Formula; Case; Method; Remark; ΔE_B(C 1s) vs. gas-phase CpZr[N(CH3)2]3 (C bonded to 3 H and N) [eV]
silanol-terminated SiO2 (α-cristobalite, (101) face) with 4.9 single ≡Si–OH sites per nm²; "C atom (in C11H24N3Zr; bonded to 3 H and N; one of 6 alike) of reacted ZrCp(NMe2)3 (turned into C11H24N3Zr (with H from the slab, on O)), surface concentration Γ = 0.61 nm⁻²"; HSE06 ΔSCF on r2SCAN+rVV10 geometries; "not checked against measurements; other products may be lower"; 0.32